{"compound": "Si2TiZr", "space_group": "Pmc21, No. 26", "system": "(010) face, 10.3 Å film", "method": "DFT-r2SCAN", "work function φ [eV]": 3.8}
{"compound": "rock-salt LiCl", "space_group": "Fm-3m", "system": "(001) surface, 10.2 Å film", "method": "DFT (LDA)", "conduction band minimum below the vacuum level [eV]": 1.6}
{"compound": "SSe2TeZn4", "space_group": "Pm, No. 6", "method": "DFT-PBEsol", "longitudinal wave velocity of the polycrystalline aggregate [km s⁻¹]": 4.354, "vt (polycrystal) [km s⁻¹]": 2.295, "Debye temperature ΘD from the average sound velocity [K]": 269.0}
{"compound": "Bi2Ge3Te6", "space_group": "Cm, No. 8", "system": "neutral vacant tellurium site (site 2 of 6), 33-atom cell", "method": "rVV10", "mean outward NN displacement Δr around the defect [Å]": 0.279, "maximum host-atom displacement [Å]": 0.282}
{"compound": "HfSe6Sn2", "space_group": "C2/m, No. 12", "system": "isolated sheet, 2 layers", "method": "PBE+D3(BJ)", "energy of cleavage [J m-2]": 0.4}
{"compound": "Al5GaIn2N8", "space_group": "P3m1, No. 156", "system": "neutral vacant aluminum site (site 5 of 5), 48-atom cell, from the pure elements", "method": "PET-OMat-S (machine-learned potential)", "formation enthalpy [eV]": 8.5}
{"compound": "GeSb2Te4", "space_group": "R3m, No. 160", "system": "isolated sheet, 1 layer", "method": "optB88-vdW", "remark": "doubtful", "conduction band minimum below the vacuum level [eV]": 5.1}
{"compound": "Al4Sb2AsP", "space_group": "P-42m", "method": "SCAN", "remark": "doubtful: it includes the strain energy of another functional's geometry", "mixing energy relative to Al4Sb3P and Al4As3P in the P-43m structure [meV/atom]": 21.51}
{"compound": "wurtzite GaN", "space_group": "P63mc, No. 186", "system": "neutral vacant nitrogen site, 36-atom cell", "method": "DFT-PBE", "mean outward NN displacement Δr around the defect [Å]": -0.046, "maximum host-atom displacement [Å]": 0.049}
{"compound": "TiSi2-type Ge2Ti", "system": "(001) face, 10.9 Å film", "method": "DFT-PBE", "work function φ [eV]": 3.8}
{"compound": "CuSiO3", "space_group": "Pmma", "system": "sheet, 1 layer", "method": "PBE+D3(BJ)", "remark": "not the ground state", "energy of cleavage [J m-2]": 0.7}
{"compound": "HfW", "space_group": "Pm-3m, No. 221", "system": "(110) face, 11.6 Å film", "method": "DFT-PBE", "DOS near EF (about ±0.2 eV) [states/eV per atom]": 1.366}